First-principles data

ordered Sn0.5Ge0.5S2 [I-4], superlattice with a 1 + 1 repeat; WC; formation energy: -0.32 eV/atom
Tl2PbCaSe2Br2 [R3m], superlattice with a 1 + 1 repeat; rev-vdW-DF2; formation energy: -1.14 eV/atom
ordered Al0.5In0.5B2 [Pmmm], superlattice with a 1 + 1 repeat; PBEsol; formation energy: 0.32 eV/atom
Y10BC [P2/m], superlattice with a 1 + 1 repeat; MACE-MPA-0 (machine-learned potential); formation energy: -0.06 eV/atom
Al2Ag2La [I4/mmm]; PET-OMat-S (machine-learned potential); formation energy: -0.37 eV/atom
RhCoZr4 [P4/mmm], superlattice with a 1 + 1 repeat; MACE-MPA-0 (machine-learned potential); formation energy: -0.38 eV/atom
Hf2Zr2FeCoNi2 [Amm2], 1 + 1 superlattice; r2SCAN; formation energy: -0.26 eV/atom
WLi2S3 [R-3c]; PBEsol; formation energy: -0.87 eV/atom
Sr2OTe [P4/nmm]; HSE06 (remark: doubtful: two programs disagree under PBEsol); formation energy: -2.37 eV/atom
MoWCo8Pt2 [Pmn21], 2 + 2 superlattice; r²SCAN+rVV10 (remark: doubtful: it includes the strain energy of another functional's geometry); formation energy: -0.02 eV/atom
PbSnIn4Zn2Sr2 [P4mm], superlattice with a 2 + 2 repeat; PET-OMat-S (machine-learned potential); formation energy: -0.29 eV/atom
lutetium monogermanide [Cmcm]; optB88-vdW; formation energy: -0.74 eV/atom
Sn4Au4LaSr [P4/nmm], superlattice with a 2 + 2 repeat; PBEsol; formation energy: -0.64 eV/atom
Co2ZrLaSiGe [P2/m], superlattice with a 1 + 1 repeat; PBEsol; formation energy: -0.72 eV/atom
Sr3MgSe2S2 [P4mm], 2 + 2 superlattice; PET-MAD-S 1.6 (machine-learned potential); formation energy: -2.13 eV/atom
Hf2Ti2In [Pmmn], 2 + 2 superlattice; r2SCAN; formation energy: -0.09 eV/atom